First-principles data

Ti2TaB6 in P6/mmm / r²SCAN / shear modulus μ: 258 GPa / Young's modulus of elasticity: 592 GPa / Poisson's ratio (μ): 0.15 / crystal density: 7.23 g/cm³ / incompressibility K: 279 GPa / universal anisotropy factor AU: 0.13
monoclinic KNa3RuO5 in C2/m / r²SCAN / me* along a: 12 m_e / conduction-band effective mass along b: 19 m_e
rhombohedral Y8InSb3Te4 in R-3m / r2SCAN+rVV10 / Te 5p contribution to N(EF) in states per eV per Te atom: 0.070
tetragonal La2IrPt3Sn4 in P-4m2 / r²SCAN / CIELAB lightness L*: 76 / a*: -4 / color parameter b*: 10 / C* (CIELAB color): 11